Simulation summary

Calculations on the (0001) facet of Hf2Zr2C3Bi2 (P-3m1, no. 164) (slab: large) with BEEF-vdW, on RPBE's structures yield an adsorption energy of O by BEEF-vdW of 2.50 eV.